First-principles data

According to PET-MAD-S 1.6+D3(BJ) (machine-learned potential), rubidium sodium cadmium telluride (RbNaCdTe2) [I-4m2] has a single-crystal elastic constant C44 of 5.96 GPa, a Poisson's ratio (Voigt–Reuss–Hill average) of 0.289, a polycrystalline longitudinal sound velocity of 2.644 km/s, a transverse wave speed c_T in a polycrystalline solid of 1.440 km/s and a θ_D from the mean sound velocity of 148.4 K.

According to PET-OMAD-S (machine-learned potential), Se2 Te1 Zn3 [P3m1] has a single-crystal elastic constant C44 of 21.09 GPa, a Poisson's ratio (Voigt–Reuss–Hill average) of 0.302, a polycrystalline longitudinal sound velocity of 4.077 km/s, a transverse wave speed c_T in a polycrystalline solid of 2.172 km/s and a θ_D from the mean sound velocity of 249.6 K.